Calculated properties

Formula, System, Functional, Remark, Result
O vacancy near the amorphous-Al2O3/bixbyite-In2O3(001) interface, "2.4 Å into the bixbyite In2O3 from interface 1, total charge 0, reaction: the O vacancy + H2 → 2 H on its cations", DFT-r2SCAN, one path at one site in one model; not checked against measurements, forward reaction barrier 0.40 eV
surface reaction Si(CH3)2(OC(CF3)(CHC(CF3)(O)))(ads) → Si(CH3)(OC(CF3)(CHC(CF3)(O)))(ads) + CH3(ads) on Ru(0001), -, optB88-vdW//rev-vdW-DF2, not checked against measurements, ΔEr (each adsorbed species calculated separately) -0.30 eV